compound  symmetry  measured  theory  remark  result
hexagonal GaP  P63/mmc  GaP (F-43m): shear modulus 56.5 GPa, Poisson's ratio 0.31 (single crystal), longitudinal speed of sound 6.32 km/s (298 K), transverse speed of sound 3.75 km/s; GaP (zincblende, F-43m): Young's modulus 142.9 GPa (isotropic polycrystal average)  MACE-MPA-0 (machine-learned potential)  -  G_VRH 29.50 GPa; isotropic Young's modulus in the Voigt–Reuss–Hill (VRH) scheme 80.01 GPa; ΔE relative to the ZB phase 406.4 meV per atom; Poisson's ratio from the Hill-averaged bulk and shear moduli 0.356; polycrystalline longitudinal sound velocity 5.192 km/s; isotropic aggregate V_S 2.454 km/s
SnGe2S3  Cm  -  PBEsol  doubtful: it relaxed to a cell whose proportions differ from the given one's by over 8%  G_VRH 24.12 GPa; isotropic Young's modulus in the Voigt–Reuss–Hill (VRH) scheme 60.91 GPa; Poisson's ratio from the Hill-averaged bulk and shear moduli 0.263; polycrystalline longitudinal sound velocity 4.026 km/s; isotropic aggregate V_S 2.284 km/s
cubic MgTaO3  Pm-3m  -  CHGNet 0.3.0 (machine-learned potential)  -  G_VRH 48.14 GPa; isotropic Young's modulus in the Voigt–Reuss–Hill (VRH) scheme 132.9 GPa; C11 342.1 GPa; C12 105.1 GPa; C44 23.60 GPa; Poisson's ratio from the Hill-averaged bulk and shear moduli 0.380
monoclinic Li2ScBiS4  C2/m  -  PET-MAD-S 1.6+D3(BJ) (machine-learned potential)  -  G_VRH 33.39 GPa; isotropic Young's modulus in the Voigt–Reuss–Hill (VRH) scheme 82.17 GPa; Poisson's ratio from the Hill-averaged bulk and shear moduli 0.231; polycrystalline longitudinal sound velocity 4.722 km/s; isotropic aggregate V_S 2.794 km/s; Debye temperature from elastic constants 344.0 K